Simulation summary

aqueous half-reaction [Cu(C3H6NO2)(H2O)4]⁺ + e⁻ → [Cu(C3H6NO2)(H2O)] + 3 H2O, ligand, in any protonation state: β-alaninate by ωB97M-V/C-PCM//B3LYP-D4 with no outer waters and a literature proton hydration energy (remark: the same calculation in ωB97M-V/SMD missed its lab check) -> standard reduction potential vs. SHE 0.30 V
the aqueous half-reaction [WOF(OH)2(H2O)2] + H⁺ + e⁻ ⇌ [WF(OH)3(H2O)2] by ωB97M-V/SMD//B3LYP-D4 with 12 explicit outer waters (remark: the method's mean absolute error on like measurements is 0.19 V) -> standard reduction potential vs. SHE -0.93 V
aqueous half-reaction [Cu(C2H3O2)3(H2O)2]⁻ + e⁻ ⇌ [Cu(C2H3O2)3]²⁻ + 2 H2O, ligand, in any protonation state: acetate by ωB97M-V/SMD//B3LYP-D4 with no outer waters and a literature proton hydration energy (remark: this method missed its lab check; the method's mean absolute error on like measurements is 0.49 V) -> standard reduction potential vs. SHE -0.09 V
[PtCl(OH)5]²⁻ + 2 H⁺ + 2 e⁻ ⇌ [PtCl(OH)3]²⁻ + 2 H2O couple in water by ωB97M-V/SMD//B3LYP-D4 with 12 explicit outer waters (remark: the method's mean absolute error on like measurements is 0.19 V) -> standard reduction potential vs. SHE 0.90 V